Simulation summary

According to HSE06 hybrid DFT, KAuO2 [No. 63] has a computed band gap of 3.31 eV.
According to DFT-LDA, TaS2 [R-3m] (-2.4% uniaxial strain along [1-100]) has a computed band gap of 0.00 eV.